| Compound | Case | Functional | Remark | Result |
|---|---|---|---|---|
| amorphous Si3N4 surface with 4.3 NH2 nm⁻² and 4.3 NH nm⁻² | H2O adsorbed on a full inhibitor layer of octylphosphonic acid (bound by OctPO3H2 + NH2* → PC8H18O3* + NH3; 4.3 per nm²), 1.16 nm² cell, gas at 10 Pa | transition-state theory on HSE06-D3(BJ)//r²SCAN+rVV10 | r2SCAN+rVV10 missed its lab check on layers' densities and losses; one patch of a glass that a learned potential made; the slab has a lower form | log10(θ) at adsorption-desorption equilibrium for the intact molecule, 250 °C, reactions ignored -11.6 |
| wurtzite CoO(0001) with 5.7 bridging OH per nm² (a model of cobalt's native oxide) | tricarbonyl(trimethylenemethane)ruthenium adsorbed on a full inhibitor layer of (dimethylamino)trimethylsilane (bound by SiMe3(NMe2) + H* → SiC3H9* + C2H7N; 2.8 per nm²), 1.40 nm² cell, gas at 10 Pa | transition-state theory on rev-vdW-DF2//r²SCAN+rVV10 | not checked against measurements; this method nearly closes the oxide's gap; with estimated vibrations | log10(θ) at adsorption-desorption equilibrium for the intact molecule, 250 °C, reactions ignored -11.3 |
| bare W(110) | Hf(NO3)4 adsorbed on a full inhibitor layer of butanethiol (bound by BuSH → C4H9S* + ½ H2; 6.1 per nm²), less one molecule per cell,, 1.48 nm² cell, gas at 10 Pa | transition-state theory on optB88-vdW//r²SCAN+rVV10 | not checked against measurements; the adsorbed precursor is ionized, so this holds only at about one per cell; the reference layer relaxed to a lower form; with estimated vibrations | log10(θ) at adsorption-desorption equilibrium for the intact molecule, 250 °C, reactions ignored -1.8 |
| a-HfO2 slab with 6.7 surface OH per nm² | Hf(NO3)4 adsorbed on a full inhibitor layer of acetic acid (bound by AcOH + OH* → C2H3O2* + H2O; 6.7 per nm²), less one molecule per cell,, 1.19 nm² cell, gas at 10 Pa | transition-state theory on optB88-vdW//r²SCAN+rVV10 | not checked against measurements; one patch of a glass that a learned potential made; with estimated vibrations | log10(θ) at adsorption-desorption equilibrium for the intact molecule, 250 °C, reactions ignored -1.7 |
| pristine TiN(100) | MoCl5 adsorbed on a full inhibitor layer of ethanethiol (bound by EtSH → C2H5S* + ½ H2; 5.0 per nm²), 1.78 nm² cell, gas at 10 Pa | transition-state theory on r²SCAN+rVV10 | not checked against measurements; its electronic state is in doubt; the adsorbed precursor is ionized, so this holds only at about one per cell; with estimated vibrations | log10(θ) at adsorption-desorption equilibrium for the intact molecule, 400 °C, reactions ignored -6.2 |
| amorphous SiO2 with 4.1 OH per nm² | tricarbonyl(trimethylenemethane)ruthenium adsorbed on a full inhibitor layer of (dimethylamino)dimethyl(octyl)silane (bound by SiMe2(nOct)(NMe2) + H* → SiC10H23* + C2H7N; 2.8 per nm²), less one molecule per cell,, 1.45 nm² cell, gas at 10 Pa | transition-state theory on ωB97M-V//r²SCAN+rVV10 | not checked against measurements; one patch of a glass that a learned potential made; the reference layer relaxed to a lower form; the slab has a lower form; with estimated vibrations | log10(θ) at adsorption-desorption equilibrium for the intact molecule, 250 °C, reactions ignored -6.9 |
| clean Ru(0001) surface | tetrakis(dimethylamido)hafnium adsorbed on a full inhibitor layer of diethyl disulfide (bound by Et2S2 → 2 C2H5S*; 2.5 per nm²), less one molecule per cell,, 1.57 nm² cell, gas at 10 Pa | transition-state theory on rev-vdW-DF2//r²SCAN+rVV10 | not checked against measurements; with estimated vibrations | log10(θ) at adsorption-desorption equilibrium for the intact molecule, 250 °C, reactions ignored -10.4 |
| clean Cu(111) surface | tetrakis(dimethylamido)hafnium adsorbed on a full inhibitor layer of butyltrihydroxysilane (bound by Si(nBu)(OH)3 → SiC4H11O3* + ½ H2; 5.4 per nm²), less one molecule per cell,, 1.48 nm² cell, gas at 10 Pa | transition-state theory on rev-vdW-DF2//r²SCAN+rVV10 | not checked against measurements; the reference layer relaxed to a lower form; with estimated vibrations | log10(θ) at adsorption-desorption equilibrium for the intact molecule, 250 °C, reactions ignored -11.3 |